DFT results

formula & space group & system & method & result \\
\hline
triclinic FeAl$_2$(PO$_4$)$_3$ & P$\bar{1}$ & - & r²SCAN+U & crystallographic density D$_x$ 3.41 g/cm^3; ΔE vs. competing phases 28 meV per atom \\
LiSr2AgB2S6 & P21/c & temperature: 300 & DFT-r2SCAN & phonon thermal conductivity along the c axis at 300 K from r2SCAN Boltzmann transport calculations 0.42 W/m-K \\
cubic K$_2$TiTeO$_6$ & Fm$\bar{3}$m & - & G₀W₀@r²SCAN & electron energy at the onset of rapid impact ionization from G0W0 6.3 eV; theoretical G0W0 quasiparticle gap used in the ionisation rate calculation 3.45 eV; onset energy of fast impact ionization for holes (G0W0) 5.8 eV; G_0W_0 lifetime τ$_e$ at E − E$_{CBM}$ = 15 eV 1.58 fs \\
cubic SbTe$_3$ & Im$\bar{3}$m & - & r²SCAN+rVV10 & magnetization M 0.00 μB/atom \\